Crystal, Symmetry, Method, V/N [Å³ per atom]
CuHg2InSe4, I-4, HSE, 27.1